Simulation summary

crystal	space group	measured	functional	result
monoclinic Li4AgCl5	C2/m, monoclinic	-	r2SCAN+rVV10	crystallographic density Dx 2.97 g/cc; energy relative to the most stable decomposition products 19 meV per atom; E_coh 3.44 eV/atom
Cs2ZnSb4O8	P-4	-	r2SCAN	crystallographic density Dx 3.62 g/cc; E_coh 3.87 eV/atom
trigonal Na2PdF6	P321, trigonal	-	r2SCAN	crystallographic density Dx 3.52 g/cc; energy relative to the most stable decomposition products -152 meV per atom; E_coh 3.54 eV/atom
orthorhombic Li2TiO3	Pmmn, orthorhombic	Li2TiO3 (C2/c): density 3.43 g/cm³	r2SCAN	crystallographic density Dx 3.53 g/cc; E_coh 5.58 eV/atom
rhombohedral AgMo6Se2S6	R-3, rhombohedral	-	r2SCAN	crystallographic density Dx 6.08 g/cc; energy relative to the most stable decomposition products 49 meV per atom; E_coh 4.65 eV/atom; DOS at the Fermi level 0.54 per eV per atom
cubic Sm3GaN	Pm-3m, cubic	-	r2SCAN	crystallographic density Dx 7.67 g/cc; energy relative to the most stable decomposition products -32 meV per atom; DOS at the Fermi level 0.34 per eV per atom
orthorhombic AlO(CNO)	Pmmn, orthorhombic	-	r2SCAN+D4	crystallographic density Dx 2.27 g/cc
orthorhombic RbCuSe	Cmcm, orthorhombic	-	r2SCAN+rVV10	crystallographic density Dx 3.97 g/cc; energy relative to the most stable decomposition products -7 meV per atom; E_coh 3.35 eV/atom
tetragonal LiNi2Al4	I4_1/amd, tetragonal	-	r2SCAN	crystallographic density Dx 4.08 g/cc; energy relative to the most stable decomposition products 22 meV per atom; E_coh 4.10 eV/atom; DOS at the Fermi level 0.35 per eV per atom
hexagonal Li2PtSi	P6_3/mmc, hexagonal	-	r2SCAN	crystallographic density Dx 6.46 g/cc; energy relative to the most stable decomposition products 53 meV per atom; E_coh 4.04 eV/atom; DOS at the Fermi level 0.46 per eV per atom
orthorhombic Mg2NF	Pmma, orthorhombic	Mg2NF (tetragonal, I41/amd): density 3.07 g/cm³ (X-ray density, powder X-ray diffraction)	r2SCAN	crystallographic density Dx 2.77 g/cc; energy relative to the most stable decomposition products 107 meV per atom; E_coh 4.19 eV/atom
CaBiI	P4/nmm	-	r2SCAN+rVV10	crystallographic density Dx 6.44 g/cc; energy relative to the most stable decomposition products 34 meV per atom; E_coh 3.27 eV/atom; DOS at the Fermi level 0.16 per eV per atom
cubic RaBaSn2O6	Fm-3m, cubic	-	r2SCAN	crystallographic density Dx 8.06 g/cc; energy relative to the most stable decomposition products 2 meV per atom; E_coh 5.12 eV/atom
BaGe2Te2F2	R3m	-	r2SCAN+rVV10	crystallographic density Dx 5.37 g/cc; E_coh 4.16 eV/atom
rhombohedral TlTaF6	R-3, rhombohedral	-	r2SCAN	crystallographic density Dx 6.35 g/cc
rhombohedral AlRhO3	R3c, rhombohedral	-	r2SCAN	crystallographic density Dx 6.18 g/cc; E_coh 5.59 eV/atom
tetragonal CsHgNbTe4	I-4, tetragonal	-	r2SCAN	crystallographic density Dx 5.56 g/cc; energy relative to the most stable decomposition products 30 meV per atom; E_coh 2.97 eV/atom
orthorhombic TiNb2ON4	Cmcm, orthorhombic	-	r2SCAN	crystallographic density Dx 5.08 g/cc; E_coh 6.50 eV/atom
Ca2As	I4/mmm	-	r2SCAN+rVV10	crystallographic density Dx 3.19 g/cc; energy relative to the most stable decomposition products 47 meV per atom; E_coh 3.63 eV/atom; DOS at the Fermi level 0.20 per eV per atom
Cs3K2ThP3	C2/m	-	r2SCAN	crystallographic density Dx 3.73 g/cc; energy relative to the most stable decomposition products -31 meV per atom; E_coh 2.91 eV/atom
monoclinic Ba3Zn2As4	C2/m, monoclinic	-	r2SCAN	crystallographic density Dx 5.52 g/cc; energy relative to the most stable decomposition products 5 meV per atom; E_coh 3.33 eV/atom; DOS at the Fermi level 0.09 per eV per atom
cubic La3AlBr3	Pm-3m, cubic	-	r2SCAN+rVV10	crystallographic density Dx 4.89 g/cc; energy relative to the most stable decomposition products 2 meV per atom; E_coh 4.48 eV/atom; DOS at the Fermi level 0.22 per eV per atom
hexagonal LuCuAl	P-62m, hexagonal	-	r2SCAN	crystallographic density Dx 8.22 g/cc; energy relative to the most stable decomposition products -70 meV per atom; E_coh 4.43 eV/atom; DOS at the Fermi level 0.53 per eV per atom
monoclinic ZnGaAsTe	Cc, monoclinic	-	r2SCAN+rVV10	crystallographic density Dx 5.54 g/cc; energy relative to the most stable decomposition products 60 meV per atom; E_coh 3.00 eV/atom
rhombohedral Cs3PO4	R3m, rhombohedral	-	PBEsol	crystallographic density Dx 4.70 g/cc
cubic RbInH3	Pm-3m, cubic	-	r2SCAN	crystallographic density Dx 4.27 g/cc; E_coh 2.07 eV/atom; DOS at the Fermi level 0.125 per eV per atom
orthorhombic TlWSbO6	Ima2, orthorhombic	-	r2SCAN	crystallographic density Dx 7.35 g/cc; energy relative to the most stable decomposition products -32 meV per atom; E_coh 5.13 eV/atom
hexagonal Hf6RuSb2	P-62m, hexagonal	-	r2SCAN	crystallographic density Dx 12.45 g/cc; energy relative to the most stable decomposition products 8 meV per atom; E_coh 6.05 eV/atom; DOS at the Fermi level 0.64 per eV per atom
chalcopyrite CuGaTe2	-	density 5.87 g/cm³ (chalcopyrite), cohesive energy 3.239 eV per atom (heat of atomization)	r2SCAN+rVV10	crystallographic density Dx 5.98 g/cc; energy relative to the most stable decomposition products -34 meV per atom; E_coh 3.35 eV/atom
CuAuThTe3	Cmcm	-	r2SCAN+rVV10	crystallographic density Dx 9.09 g/cc; energy relative to the most stable decomposition products 167 meV per atom; E_coh 4.25 eV/atom
Hf2SnC MAX phase	P6_3/mmc, hexagonal	density 11.8 g/cm³	r2SCAN+rVV10	crystallographic density Dx 11.80 g/cc; energy relative to the most stable decomposition products -23 meV per atom; E_coh 7.01 eV/atom; DOS at the Fermi level 0.37 per eV per atom
SrSnF4	P4/nmm	-	r2SCAN+rVV10	crystallographic density Dx 5.10 g/cc; E_coh 4.85 eV/atom